## Nd2S3 in Pnma
HSE06+D3 results
volume per atom: 22.7 Å^3/atom

## Ti3CrCo2 in P-3m1
r2SCAN+rVV10 results
K_0: 117 GPa